Computed values

When thorium orthosilicate (I4_1/amd) (calculated at 300 K) is calculated with r²SCAN, the 50% thermal conductivity accumulation frequency at 100 nm grain size is 79 cm⁻¹ and the 90% thermal conductivity accumulation frequency at 100 nm grain size is 300 cm⁻¹.
When La3As2Te (P-3m1) is calculated with r²SCAN, the resistivity temperature coefficient α at 300 K is 0.35 % per K, the 77 K resistivity is 4.4 μΩ cm, the lowest 8 nm nanowire resistivity among the three axes at 300 K is 51 μΩ cm, the current-weighted electron mean free path at 300 K is 13 nm, the τ_Drude (300 K) is 21 fs and the electronic heat conductivity λe at 300 K by the Wiedemann–Franz–Lorenz law is 29 W/mK.
When Sr3Mg6In5 (Immm) is calculated with r²SCAN, the plasma frequency is 3.4 eV, the vF,rms is 0.47 ×10⁶ m/s, the DOS at EF summed over both spin channels is 0.55 per eV per atom, the electron-phonon coupling strength is 0.57, the λtr is 0.56 and the phonon energy ħω where cumulative λtr(ω) reaches λtr/2 is 9.6 meV.
When electron transport in Sr2Pt3O8 (C2/m) is calculated with r2SCAN + spin-orbit coupling (remark: The undoped crystal's own electrons and holes change the coefficient by 10 μV/K or more up to 10¹⁸ per cm³ at 900 K, and the second set's often at heavier doping and lower temperature too. Those values hang on the gap, and on giving electrons and holes the same relaxation time. r2SCAN usually makes a gap too narrow. HSE06 gives these bands a gap of 2.90 eV), the thermopower at 900 K for a doping level of 1e+18 cm⁻³ is -757 uV/K, the thermopower at 900 K for a doping level of 1e+19 cm⁻³ is -570 uV/K, the thermopower at 900 K for a doping level of 1e+20 cm⁻³ is -372 uV/K and the thermopower at 900 K for a doping level of 1e+21 cm⁻³ is -174 uV/K.